crystal; space group; case; method; work function [eV]
LaN₂Ti(102) surface; P4/nmm, No. 129; -; DFT (PBEsol); 3.62
AsHNiZr(112̄2) surface; P6̄m2, No. 187; without spin polarization; DFT (r2SCAN); 4.15
Si₃VW₄(321) surface; I4/mcm, No. 140; -; DFT (r2SCAN); 4.45
MoMn; Cmme; (110) surface; DFT (r2SCAN); 4.03